Calculated properties

Crystal & Space group & Functional & Remark & ΔH_f [eV/atom] \\
\hline
hexagonal CsRbNiC₂ & P6̄m2 & DFT-LDA & - & 0.1 \\
cubic In₂Pb & Fm3̄m & vdW-DF-cx & - & 0.2 \\
Zr2PtNi3In2 & P-4m2 & SevenNet-0 (machine-learned potential) & doubtful: it relaxed to a cell whose proportions differ from the given one's by over 8% & -0.5 \\
tetragonal Sr₂Au₄AgSn₃ & P4̄m2 & r2SCAN+rVV10 & doubtful: it includes the strain energy of another functional's geometry & -0.6 \\
orthorhombic Pt₅Ga₃ & Pbam & r2SCAN+SOC & - & -0.5 \\
monoclinic Pb₂CdZnSe₄ & Pm & PET-MAD-S 1.6 (machine-learned potential) & - & -0.6 \\
C2H5N3O3 & Cc & rVV10 & - & -0.5 \\
orthorhombic HgCd₂Te₃ & Imm2 & PET-OMAD-S (machine-learned potential) & - & -0.3 \\
monoclinic AgBr₄ & C2/m & r2SCAN+D3(BJ) & - & -0.3 \\
monoclinic Na₂Li₂ZrS₂O₂ & C2/m & DFT (PBEsol) & - & -1.8 \\
hexagonal Y₃FeMg₅ & P6̄2m & SOGGA & not the ground state & 0.1 \\
monoclinic MgCd₃Zn₂O₆ & Cm & MACE-MPA-0 (machine-learned potential) & - & -1.5 \\
monoclinic LiMgAg₂Au₃ & C2 & MACE-MPA-0 (machine-learned potential) & - & -0.3 \\
tetragonal HfIrGa₅ & P4/mmm & r2SCAN+D3(BJ)+SOC & - & -0.4 \\
tetragonal Zr₄MoGa & P4/mcc & r2SCAN+rVV10 & doubtful: it includes the strain energy of another functional's geometry & -0.2 \\
cubic Re₃Ge & Pm3̄n & DFT (r2SCAN) & - & 0.5 \\